Calculated properties

Task: estimate the DFT-PBEsol result for Zn diffusion along the Σ11 (113)[1-10] symmetric tilt grain boundary in fcc Rh (remark: the same calculation in r2SCAN missed its lab check).
Answer: segregation energy, E_seg, with respect to the most stable bulk site in Rh (negative for attraction) -0.15 eV